First-principles data

DFT (r2SCAN) run on Pd2Si0.238As0.762 (#189), random solid solution finished: formation energy = -0.4 eV atom⁻¹
DFT (r2SCAN) run on Mg6GaO8 (#225), gallium–magnesium anti-site defect pair, charge: 0 finished: energy cost of swapping two nearby atoms = 0.99 eV
DFT (r2SCAN) run on monoclinic HfO2 (P21/c), Ba on Hf's site next to Si on Hf's site (remark: the host may rearrange around Ba_Hf–Si_Hf(0); the host may rearrange around Ba_Hf(0)) finished: binding energy E_b (positive if bound) for (Ba_Hf-Si_Hf)^0 formed from Ba_Hf^0 + Si_Hf^0 = 2.09 eV
DFT (r2SCAN) run on Ir3Ge7 (#229), (100) slab, half a layer of Ge termination above IrGe4 finished: work function φ = 4.7 eV